* c-boron nitride, Cl substituting for N: DD-RSH-CAM distance from the Cl atom to its nearest neighbour, B (charge +2) 1.86 Å, displacement of the Cl atom from the lattice site (charge +2) 0.00 Å, distance from the Cl atom to its nearest neighbour, B (charge +1) 1.83 Å, displacement of the Cl atom from the lattice site (charge +1) 0.01 Å, distance from the Cl atom to its nearest neighbour, B (charge 0) 1.83 Å, displacement of the Cl atom from the lattice site (charge 0) 0.03 Å